Simulation summary

Compound  System  Functional  Remark  Stable charge across the gap of Ge [e]
missing O atom near the interface of an Al2O3 film on Ge(001)  amorphous Al2O3 side, 3.5 Å from Ge/Al2O3 interface 1 at the upper Ge(001) face, site coordinated to 3 Al  TASK  one site in one model; shallow levels aren't counted; includes a wider rearrangement of the stack; a lower structure may be missing  2
Ge3≡Ge• dangling bond near the GeO2/Ge(001) interface  0.8 Å from interface 1 on the Ge side  TASK  one site in one model; shallow levels aren't counted  -1